Computed values

| compound | system | theory | remark | result |
|---|---|---|---|---|
| amorphous TiO₂ surface bearing 4.1 OH groups per nm² | reaction Mo(CO)6 → Mo(CO)5* + CO, 1.46 nm² cell | rev-vdW-DF2//r2SCAN+rVV10 | r2SCAN+rVV10 missed its lab check on barriers; one patch of a glass that a learned potential made | activation energy from the adsorbed state 1.29 eV; transition-state energy referenced to the reactants at infinite separation 0.76 eV |
| unpassivated MgO(100) surface | etch step *MgF + HF(g) → *MgF-F + H (on 1 O) (HF splitting its H-F bond; once the site has reacted with 1 HF), 1.41 nm² cell | r2SCAN+rVV10 | not checked against measurements; a lower path may exist; the saddle may be that of another motion | activation barrier relative to the adsorbed reactants 0.53 eV; ΔE‡ measured from the separated reactants -0.70 eV |
| amorphous SiO₂ with 4.1 OH groups per square nanometer | reaction O-H* + SiMe3(NEt2) → O-SiMe2(NEt2)* + CH4 (first ligand exchange), 1.45 nm² cell | ωB97M-V//r2SCAN+rVV10 | r2SCAN+rVV10 missed its lab check on barriers; one patch of a glass that a learned potential made | activation barrier relative to the adsorbed state 1.64 eV; apparent barrier referenced to separated reactants 0.59 eV; reverse barrier from the adsorbed products 2.59 eV; Ea,overall incl. desorption (largest energy increase from any state to a later one) 1.64 eV |
| clean cobalt (0001) surface | reaction MoCl3* → MoCl2* + Cl* (further dissociation; following MoCl5 → MoCl4* + Cl* and then MoCl4* → MoCl3* + Cl*; the grafted Mo is bonded to five Co of the surface), 0.84 nm² cell | r2SCAN+rVV10 | not checked against measurements; the reference surface isn't in its lowest form | activation energy from the start of the reaction path 0.14 eV; ΔE‡_rev 0.06 eV |
| Si(100)-(2×1), with one F on each dimer atom | etch step (*Si)2(*SiF)Si• + CH3Cl(g) → (*Si)2(*SiF)SiCl + CH3(g) (the dangling bond taking Cl from CH3Cl), 1.18 nm² cell | HSE06-D3(BJ)//r2SCAN+rVV10 with a CCSD(T) cluster correction | this method missed its lab check on barriers; semilocal DFT tends to lower or remove radicals' barriers | activation barrier relative to the adsorbed reactants 0.57 eV; ΔE‡ measured from the separated reactants 0.23 eV; reverse barrier from the adsorbed products 0.80 eV; effective activation energy Ea,eff (largest rise from any state to any subsequent state, desorption included) 0.57 eV |
| amorphous Ta₂O₅ surface bearing 4.7 OH groups per nm² | reaction [C5H7O2]* + Ru(EtCp)2 → EtCp* + [C5H7O2]Ru(EtCp)* (Ru(EtCp)2 = bis(ethylcyclopentadienyl)ruthenium) at a full inhibitor layer of acetylacetone (enol) (bound by Hacac + OH* → C5H7O2* + H2O; 3.1 per nm²), 1.27 nm² cell | ωB97M-V//r2SCAN+rVV10 | not checked against measurements; a higher saddle may lie on the way; crowded by its periodic images; from a constrained structure, not a true saddle; one patch of a glass that a learned potential made; the constraint may raise the top; the slab has a lower form | activation energy from the adsorbed state 4.67 eV |
| hydroxylated monoclinic ZrO₂(001) with 7.5 bridging OH/nm² | reaction O-H* + SiMe3(NMe2) → O-SiMe3* + HNMe2 (first ligand exchange), 1.07 nm² cell | RPBE//r2SCAN+rVV10 | r2SCAN+rVV10 missed its lab check on barriers | activation barrier relative to the adsorbed state 1.26 eV; apparent barrier referenced to separated reactants 1.53 eV; reverse barrier from the adsorbed products 1.66 eV; Ea,overall incl. desorption (largest energy increase from any state to a later one) 1.53 eV |
| bare Si0.5Ge0.5(100), with buckled dimers (p(2×2)) | reaction PH3 → PH2* + H*, 1.22 nm² cell | HSE06-D3(BJ)//r2SCAN+rVV10 | r2SCAN+rVV10 missed its lab check on barriers; a lower path may exist; one random arrangement of the alloy | activation energy from the adsorbed state 0.62 eV; transition-state energy referenced to the reactants at infinite separation -0.75 eV |
| clean (111) surface of copper | reaction C2F3O2* → CF3* + CO2 at a full inhibitor layer of CF3COOH (bound by CF3COOH → C2O2F3* + ½ H2; 6.1 per nm²), 1.48 nm² cell | rev-vdW-DF2//r2SCAN+rVV10 | r2SCAN+rVV10 missed its lab check on layers' densities and losses; other bonds change too | activation barrier 2.69 eV; reaction energy to the separated products 0.91 eV |
| otherwise H-covered Si(001)-2×1 | reaction Ge2H6(g) → GeH3* + GeH3* (dissociative adsorption; GeH3 goes to the Ga atom and GeH3 to the Si atom) at the two atoms of one dimer (bare Si and bare Ga), 2.36 nm² cell | RPBE//r2SCAN+rVV10 | r2SCAN+rVV10 missed its lab check on barriers | activation barrier relative to the adsorbed state 0.57 eV; apparent barrier referenced to separated reactants 0.78 eV; ΔE‡_rev 1.24 eV; ΔE‡_overall, largest rise from any state to a subsequent one 0.78 eV |
| stepped H-terminated 4H-SiC(000-1) surface with bilayer-high steps | reaction Cl(g) + H* → HCl(g) (abstraction by a radical) at a surface Si atom at a step's edge, 2.62 nm² cell | ωB97M-V//r2SCAN+rVV10 | r2SCAN+rVV10 missed its lab check on barriers; a barrierless path may exist; a carrier lies partly on the slab's underside; no saddle was found; the surface has already gained unpaired spins | activation barrier relative to the adsorbed state 0.39 eV |
| clean (10-10) surface of ruthenium | reaction MoO2Cl2 → MoOCl2* + O*, 0.92 nm² cell | optB88-vdW//r2SCAN+rVV10 | r2SCAN+rVV10 missed its lab check on barriers; a higher saddle may lie on the way; its electronic state is in doubt; r2SCAN+rVV10's magnetism here may be an artefact | activation energy from the adsorbed state 0.68 eV; transition-state energy referenced to the reactants at infinite separation -3.64 eV |
| Si₂N₂O in the amorphous state | reaction Si-O + NH3 → Si-NH2 + H-O of one molecule with one Si-O bond, mean over 3 typical bonds | rev-vdW-DF2 on r2SCAN+rVV10 geometries | barely checked against measurements; a learned potential made the glass; probably about 0.2 eV too low, to judge by coupled cluster on molecules; at some sites the attacked bond doesn't fully break; includes the molecule's move from another atom, where it may react more easily; at some sites a higher saddle may lie on the way | activation energy Ea from the lowest-energy pre-reaction state at the bond 2.81 eV |
| otherwise H-covered Si(001)-2×1, with one C atom in the nearest like top site that isn't bonded to the site | reaction SiHCl3(g) → SiHCl2* + Cl* (dissociative adsorption) at the two atoms of one dimer (bare Si and bare Si), 2.36 nm² cell | RPBE//r2SCAN+rVV10 | r2SCAN+rVV10 missed its lab check on barriers | activation barrier relative to the adsorbed state 0.13 eV; apparent barrier referenced to separated reactants 0.41 eV; ΔE‡_rev 2.00 eV; ΔE‡_overall, largest rise from any state to a subsequent one 0.41 eV |
| Ge(100) (2×1) dimer surface, one SH and one H per dimer, SH on the same-side atom of successive dimers | reaction S-H* + MoO2Cl2 → S-MoO2Cl* + HCl (first ligand exchange), 1.28 nm² cell | HSE06-D3(BJ)//r2SCAN+rVV10 with a ωB97M-V cluster correction | r2SCAN+rVV10 missed its lab check on barriers | activation barrier relative to the adsorbed state 0.84 eV; apparent barrier referenced to separated reactants 0.09 eV; reverse barrier from the adsorbed products 0.40 eV; Ea,overall incl. desorption (largest energy increase from any state to a later one) 0.84 eV |
| Si₃N₄ in the amorphous state | reaction Si-N + NH3 → Si-NH2 + H-N of one molecule with one Si-N bond, at one 1.8 Å bond picked for a low transition state, with the attacked Si bonded to 4 N, and the leaving N to 3 Si at angles of 114° and 115° to the bond | rev-vdW-DF2 on r2SCAN+rVV10 geometries | barely checked against measurements; a learned potential made the glass; other bonds change too; probably about 0.2 eV too low, to judge by coupled cluster on molecules; includes the molecule's move from another atom, where it may react more easily; the attacked bond doesn't fully break | activation energy Ea from the lowest-energy pre-reaction state at the bond 1.60 eV |
| amorphous Al2O3 with 7.2 OH per nm² | reaction OH* + APTES → C9H22NO3Si* + H2O (APTES = (3-aminopropyl)triethoxysilane), 1.11 nm² cell | ωB97M-V//r2SCAN+rVV10 | r2SCAN+rVV10 missed its lab check on barriers; a lower path may exist; crowded by its periodic images; one patch of a glass that a learned potential made; the slab has a lower form | activation energy from the adsorbed state 1.77 eV; transition-state energy referenced to the reactants at infinite separation -0.64 eV |
| amorphous MgSiO3 | reaction Si-O + NH3 → Si-NH2 + H-O of one molecule with one Si-O bond, at one 1.56 Å bond picked for a low transition state and for a low product, with the attacked Si bonded to 4 O, and the leaving O to 1 Si and 1 Mg at an angle of 135° to the bond | rev-vdW-DF2 on r2SCAN+rVV10 geometries | barely checked against measurements; a learned potential made the glass; other bonds change too; probably about 0.2 eV too low, to judge by coupled cluster on molecules; the search is unsure in glasses with a metal; includes the molecule's move from another atom, where it may react more easily; the attacked bond doesn't fully break; a higher saddle may lie on the way | activation energy Ea from the lowest-energy pre-reaction state at the bond 1.54 eV |
| bare W(110) | reaction SiH2(NEt2)2 → SiH(NEt2)2* + H* (SiH2(NEt2)2 = bis(diethylamino)silane), 1.13 nm² cell | r2SCAN+rVV10 | this method missed its lab check on barriers; crowded by its periodic images | activation energy from the adsorbed state 0.11 eV |
| TiN (100), bare | reaction [C4H11O3Si]* + Ru(tmm)(CO)3 → [C4H11O3Si]Ru(tmm)(CO)2* + CO (Ru(tmm)(CO)3 = tricarbonyl(trimethylenemethane)ruthenium) at a full inhibitor layer of butyltrihydroxysilane (bound by Si(nBu)(OH)3 → SiC4H11O3* + ½ H2; 5.6 per nm²), 1.78 nm² cell | r2SCAN+rVV10 | not checked against measurements; from a constrained structure, not a true saddle; its electronic state is in doubt | activation energy from the adsorbed state 8.11 eV |
| pristine β-Ga₂O₃(010) | ligand transfer O* + SO2Cl2 → O-SO2Cl* + Cl*, which hands Cl to a top Ga atom (originally bonded to 3 O), 1.37 nm² cell | r2SCAN+rVV10 | not checked against measurements; the surface is metastable, as it has a lower form | activation barrier relative to the adsorbed state 0.41 eV; energy of the TS referenced to the separated reactants -0.68 eV; activation barrier in the reverse direction 3.14 eV; max_(i<j) (Ej − Ei) along the reaction path 0.41 eV |
| Cu2O(100) with 5.6 bridging OH per nm² (a model of copper's native oxide) | reaction [C6H6N]* + MoCl5 → Cl* + [C6H6N]MoCl4 at a full inhibitor layer of aniline (bound by aniline + OH* → C6H6N* + H2O; 4.2 per nm²), less one molecule per cell,, 1.43 nm² cell | optB88-vdW//r2SCAN+rVV10 | not checked against measurements; a structure isn't fully relaxed; from a constrained structure, not a true saddle; the adsorbed precursor is ionized, so this holds only at about one per cell | activation energy from the adsorbed state 1.64 eV |
| F-covered amorphous HfO₂ (6.7 F atoms/nm²) | ligand transfer F* + NbCl5 → Cl* + NbFCl4, which hands Cl to a top Hf atom (originally bonded to 5 F and 1 O), 1.19 nm² cell | rev-vdW-DF2//r2SCAN+rVV10 | r2SCAN+rVV10 missed its lab check on barriers; a higher saddle may lie on the way; a lower path may exist; one patch of a glass that a learned potential made; the barrier may be largely the molecule's release from another site; the surface is metastable, as it has a lower form | activation barrier relative to the adsorbed state 0.80 eV; energy of the TS referenced to the separated reactants -0.31 eV; reverse barrier from the adsorbed products 0.19 eV |
| clean InN(10-10) | reaction Mg(C5H5)2(g) → MgC5H5* + C5H5* (dissociative adsorption; MgC5H5 goes to the N atom and C5H5 to the In atom) at two bonded surface atoms (bare In and bare N), 1.61 nm² cell | r2SCAN+rVV10 | this method missed its lab check on barriers; a higher saddle may lie on the way; the saddle covers only a later part of the step; the saddle may be that of another motion | energy barrier measured from an intermediate 0.90 eV; apparent barrier referenced to separated reactants -2.59 eV; reverse activation energy from an intermediate 0.11 eV |